fluorinated monoclinic HfO2(-111), with 18.3 F per nm², one impact of a neutral 25 eV Ar atom, incident at 30° from the normal, on a line that passes 1.72 Å from F 1.0 Å above the top and 1.09 Å from Hf 0.5 Å below the top, slab at 0 K, depths below the host's highest atom, negative above it | r²SCAN molecular dynamics (remark: one trajectory, not a mean) | slab kinetic energy at 1.2 fs 0.00 eV | slab kinetic energy at 7.1 fs 0.00 eV | slab kinetic energy at 13 fs 0.02 eV | slab kinetic energy at 19 fs 0.31 eV | slab kinetic energy at 25.1 fs 1.33 eV | slab kinetic energy at 31.5 fs 1.65 eV
clean (100) surface of TiN, one impact of a neutral 15 eV Ar atom, normal incidence (polar angle 0°), impact parameter 0.1 Å to the highest atom (N), 0.10 Å to top N and 0.10 Å to Ti 2.2 Å below the top, slab temperature 0 K, depths below the host's topmost atom, negative above | r²SCAN molecular dynamics (remark: one trajectory, not a mean) | slab kinetic energy at 1.3 fs 0.00 eV | slab kinetic energy at 8.9 fs 0.00 eV | slab kinetic energy at 16.7 fs 0.04 eV | slab kinetic energy at 25.2 fs 1.35 eV | slab kinetic energy at 44.6 fs 4.87 eV | slab kinetic energy at 47.2 fs 4.41 eV
pristine Ru(0001), one impact of a neutral 35 eV Ar atom, incidence: normal, aim offset: 0.1 Å from center of widest top-layer gap, impact parameters: 1.46 Å (Ru, top) and 1.58 Å (Ru, top), slab: 0 K, depth origin: highest host atom (negative = above) | r²SCAN molecular dynamics (remark: one trajectory, not a mean) | slab kinetic energy at 614.5 fs 4.69 eV
pristine Cu(111), one impact of a neutral 25 eV Xe atom, incident perpendicular to a 0 K slab, targeted 0.1 Å from the uppermost Cu atom, undeflected path passing 0.10 Å from a top Cu atom and 1.36 Å from one 2.1 Å below the top, depths positive below and negative above the uppermost host atom | r²SCAN molecular dynamics (remark: one trajectory, not a mean) | slab kinetic energy at 64.8 fs 12.92 eV | slab kinetic energy at 105 fs 11.77 eV | slab kinetic energy at 236.6 fs 4.89 eV | slab kinetic energy at 356.1 fs 5.71 eV | slab kinetic energy at 430.3 fs 6.37 eV | slab kinetic energy at 538 fs 3.79 eV
clean β-Si3N4 (0001) surface after reconstruction, one impact of a neutral 35 eV Ar atom, normal incidence, impact parameters 1.78 Å to N (0.8 Å deep) and 0.46 Å to Si (1.9 Å deep), slab at 0 K, depth measured from the topmost host atom, positive inward | r²SCAN molecular dynamics (remark: one trajectory, not a mean) | slab kinetic energy at 34.5 fs 15.60 eV | slab kinetic energy at 51.3 fs 8.52 eV | slab kinetic energy at 68.5 fs 9.19 eV | slab kinetic energy at 84.7 fs 7.21 eV | slab kinetic energy at 115 fs 9.74 eV | slab kinetic energy at 130.1 fs 10.47 eV
Si(111):H (one H per top Si atom) after exchange of 5.2 H per nm² for F, one impact of a neutral 50 eV Ar atom, incidence: normal, impact parameters: 1.28 Å (F, 1.6 Å above origin) and 1.25 Å (Si, 0.1 Å below origin), slab temperature: 0 K, depth origin: topmost host atom, positive downward | r²SCAN molecular dynamics (remark: one trajectory, not a mean) | slab kinetic energy at 0.8 fs 0.00 eV | slab kinetic energy at 5 fs 0.00 eV | slab kinetic energy at 9.2 fs 0.01 eV | slab kinetic energy at 13.4 fs 0.53 eV | slab kinetic energy at 17.8 fs 4.19 eV | slab kinetic energy at 22.5 fs 8.45 eV
monolayer of MoS2, one impact of a neutral 50 eV Ar atom, incident at 55° from the normal, on a line that passes 1.18 Å from S at the top and 1.53 Å from S at the top, slab at 0 K, depths below the host's highest atom, negative above it | r²SCAN molecular dynamics (remark: one trajectory, not a mean) | slab kinetic energy at 139.5 fs 7.38 eV | slab kinetic energy at 679.6 fs 6.69 eV
F-bearing amorphous Al2O3, rearranged, one impact of a neutral 25 eV Ar atom, vertical incidence, aimed 0.1 Å from the highest Al, line passing 0.84 Å from an F at z = +1.3 Å and 0.10 Å from an Al at z = 0 (z up from the top), slab 0 K, depth below the host's top atom, negative above | r²SCAN molecular dynamics (remark: one trajectory, not a mean; a learned potential made the glass) | slab kinetic energy at 1.2 fs 0.00 eV | slab kinetic energy at 7.1 fs 0.00 eV | slab kinetic energy at 13 fs 0.06 eV | slab kinetic energy at 20.4 fs 3.47 eV | slab kinetic energy at 29.5 fs 12.71 eV | slab kinetic energy at 41.2 fs 13.70 eV
Si0.5Ge0.5(100)-(2×1), with one Cl on each dimer atom, one impact of a neutral 35 eV Ar atom, incident along the normal, aimed at a point 0.1 Å from the middle of the widest gap between the top atoms, on a line that passes 1.85 Å from Ge 1.2 Å below the top and 0.23 Å from Ge 2.5 Å below the top, slab at 0 K, depths below the host's highest atom, negative above it | r²SCAN molecular dynamics (remark: one trajectory, not a mean) | slab kinetic energy at 234.2 fs 3.87 eV | slab kinetic energy at 276.2 fs 4.66 eV | slab kinetic energy at 360.2 fs 4.09 eV
α-cristobalite SiO2(101) surface carrying 4.9 OCH3 per nm², one impact of a neutral 50 eV Ar atom, normal incidence, trajectory passing 2.00 Å from a H atom 1.9 Å above the top and 1.51 Å from a H atom 0.6 Å above the top, slab at 0 K, depth measured down from the host's highest atom, negative above it | r²SCAN molecular dynamics (remark: one trajectory, not a mean) | slab kinetic energy at 26.2 fs 1.31 eV | slab kinetic energy at 30.6 fs 2.32 eV | slab kinetic energy at 49 fs 6.08 eV | slab kinetic energy at 68.4 fs 16.16 eV | slab kinetic energy at 117.7 fs 7.31 eV | slab kinetic energy at 253.4 fs 5.31 eV
unsupported monolayer h-BN, one impact of a neutral 25 eV Ar atom, incident along the normal, aimed at a point 0.1 Å from the middle of the widest gap between the top atoms, on a line that passes 1.35 Å from N at the top and 1.38 Å from B at the top, slab at 0 K, depths below the host's highest atom, negative above it | r²SCAN molecular dynamics (remark: one trajectory, not a mean) | slab kinetic energy at 1.2 fs 0.00 eV | slab kinetic energy at 7.1 fs 0.00 eV | slab kinetic energy at 13 fs 0.05 eV | slab kinetic energy at 20.6 fs 1.84 eV | slab kinetic energy at 22 fs 2.76 eV | slab kinetic energy at 49.1 fs 11.20 eV
pristine W(110), one impact of a neutral 25 eV Kr atom, target at 0 K, bombarded at normal incidence, line of incidence 0.87 Å from W in the surface plane and 0.84 Å from W 2.1 Å beneath it, depth zero at the highest host atom, negative on the vacuum side | r²SCAN molecular dynamics (remark: one trajectory, not a mean) | slab kinetic energy at 53.3 fs 10.52 eV | slab kinetic energy at 70.4 fs 8.01 eV | slab kinetic energy at 101.2 fs 7.12 eV | slab kinetic energy at 115.5 fs 5.78 eV | slab kinetic energy at 129.7 fs 5.85 eV | slab kinetic energy at 158.1 fs 4.12 eV